## triclinic SrFe2(P2O7)2 in P-1, No. 2
r²SCAN+U results
conduction-band effective mass at 7° from the a axis: 17 mₑ

## rhombohedral ZnMnSn2O6 in R3, No. 146
r²SCAN+U results
conduction-band effective mass parallel to the ab plane: 0.25 mₑ
conduction-band effective mass along c: 0.27 mₑ

## rhombohedral Rb3H6TeO6Cl3 in R-3c, No. 167
r²SCAN results
conduction-band effective mass parallel to the ab plane: 1.0 mₑ
conduction-band effective mass along c: 0.88 mₑ

## CsSbSiS4 in P21/m
r²SCAN+rVV10 results
electron effective mass along [100]: 0.30 mₑ
electron effective mass along b: 0.68 mₑ
effective electron mass along c*: 5.5 mₑ

## monoclinic Ca2NiMnCm2O8 in Cm, No. 8
r²SCAN+U results
electron effective mass along b: 3.5 mₑ
electron effective mass at 16° from the normal to the ab plane: 11 mₑ
conduction-band effective mass at 16° from the a axis: 12 mₑ

## orthorhombic YZnInTe3 in Pnma, No. 62
r²SCAN+rVV10 results
electron effective mass along b: 0.39 mₑ
conduction-band effective mass along c: 0.44 mₑ
electron effective mass along [100]: 0.87 mₑ

## tetragonal CsNaMg2Sb2 in P4mm, No. 99
r²SCAN+rVV10 results
conduction-band effective mass parallel to the ab plane: 0.19 mₑ
conduction-band effective mass along c: 0.27 mₑ

## triclinic C14H14N4O6 in P-1, No. 2
r²SCAN+rVV10 results
electron mass 20° off the [110] direction: 2.4 mₑ
electron mass 18° off the [1−10] direction: 3.7 mₑ
electron effective mass at 2° from the normal to the ab plane: 27 mₑ

## LiBiMnCl6 in P-31c
r²SCAN+U+rVV10 results
conduction-band effective mass parallel to the ab plane: 0.97 mₑ

## orthorhombic ordered Zr0.5Ti0.5O2 in Cmmm, No. 65
r²SCAN results
electron effective mass along [100]: 0.95 mₑ
conduction-band effective mass along c: 1.0 mₑ
electron effective mass along b: 2.1 mₑ

## trigonal Gd2GeI2 in P-3m1, No. 164
r²SCAN+rVV10 results
conduction-band effective mass parallel to the ab plane: 0.30 mₑ
conduction-band effective mass along c: 1.4 mₑ

## monoclinic NaH2Cl3 in P2_1/m, No. 11
r²SCAN+rVV10 results
m_e* at 21° from the (100) plane normal: 0.52 mₑ
electron effective mass along b: 0.53 mₑ
electron mass 4° off the [101] direction: 0.57 mₑ

## orthorhombic La2MgO4 in Cmce, No. 64
r²SCAN results
conduction-band effective mass along c: 0.70 mₑ
electron effective mass along [100]: 0.95 mₑ
electron effective mass along b: 2.0 mₑ

## monoclinic WP4O12 in C2/c, No. 15
r²SCAN+U results
electron effective mass along [100]: 6.5 mₑ
electron effective mass along b: 26 mₑ

## orthorhombic K2Ni3Se4 in Fddd, No. 70
r²SCAN results
conduction-band effective mass along c: 0.96 mₑ
electron effective mass along b: 0.97 mₑ
electron effective mass along [100]: 1.6 mₑ

## TlGdSiSe4 in P21
r²SCAN+rVV10 results
electron effective mass at 7° from the normal to the ab plane: 2.9 mₑ
electron effective mass along b: 4.3 mₑ
conduction-band effective mass at 7° from the a axis: 5.8 mₑ

## rhombohedral Na2CdMnBr6 in R3, No. 146
r²SCAN+U+rVV10 results
conduction-band effective mass parallel to the ab plane: 0.45 mₑ
conduction-band effective mass along c: 0.36 mₑ

## monoclinic K5AgCl6 in C2/m, No. 12
r²SCAN+rVV10 results
effective electron mass along c*: 0.49 mₑ
electron effective mass along [100]: 0.50 mₑ
electron effective mass along b: 0.52 mₑ

## MnBr2 in P-3m1
r²SCAN+U+rVV10 results
conduction-band effective mass parallel to the ab plane: 1.0 mₑ

## TlSe-type TlInS2
r²SCAN+rVV10 results
conduction-band effective mass parallel to the ab plane: 0.56 mₑ
conduction-band effective mass along c: 0.27 mₑ

## Mg3MoN3 in Cmcm
r²SCAN results
conduction-band effective mass along c: 0.038 mₑ
electron effective mass along [100]: 1.4 mₑ
electron effective mass along b: 1.7 mₑ

## trigonal CsPbRhCl6 in P312, No. 149
r²SCAN+rVV10 results
conduction-band effective mass parallel to the ab plane: 6.1 mₑ
conduction-band effective mass along c: 5.2 mₑ

## tetragonal CdMnAl4Se8 in P-4, No. 81
r²SCAN+rVV10 results
conduction-band effective mass parallel to the ab plane: 0.40 mₑ
conduction-band effective mass along c: 0.48 mₑ

## orthorhombic KBe2PH2 in Cmcm, No. 63
r²SCAN results
electron effective mass along [100]: 0.39 mₑ
electron effective mass along b: 0.73 mₑ
conduction-band effective mass along c: 1.1 mₑ

## trigonal K2LiRhH6 in P-3m1, No. 164
r²SCAN results
conduction-band effective mass parallel to the ab plane: 0.93 mₑ
conduction-band effective mass along c: 0.71 mₑ

## tetragonal AuInS2 in I-42m, No. 121
r²SCAN+rVV10 results
conduction-band effective mass parallel to the ab plane: 0.77 mₑ
conduction-band effective mass along c: 0.73 mₑ

## rhombohedral SrHfS3 in R-3, No. 148
r²SCAN+rVV10 results
conduction-band effective mass parallel to the ab plane: 1.5 mₑ
conduction-band effective mass along c: 0.78 mₑ

## triclinic NaAuH3 in P-1, No. 2
r²SCAN+rVV10 results
m_e* at 8° from the (100) plane normal: 0.21 mₑ
electron mass 8° off the [01−1] direction: 0.44 mₑ
electron mass 21° off the [011] direction: 1.3 mₑ

## monoclinic CaAgScSe3 in P2_1/m, No. 11
r²SCAN results
conduction-band effective mass at 6° from the a axis: 0.36 mₑ
electron effective mass along b: 0.45 mₑ
electron effective mass at 6° from the normal to the ab plane: 2.0 mₑ

## monoclinic GaUI6 in C2/m, No. 12
r²SCAN+rVV10 results
conduction-band effective mass along c: 0.73 mₑ
electron effective mass along b: 9.1 mₑ
electron effective mass m* parallel to the reciprocal axis a*: 10 mₑ

## triclinic Na3Bi2MnSe6 in P-1, No. 2
r²SCAN+rVV10 results
electron mass 18° off the [11−1] direction: 0.79 mₑ
electron mass 18° off the [1−10] direction: 1.1 mₑ
electron mass 23° off the [1−1−1] direction: 2.2 mₑ

## Ni3(BO3)2 in Pnnm
r²SCAN+U results
electron effective mass along b: 6.8 mₑ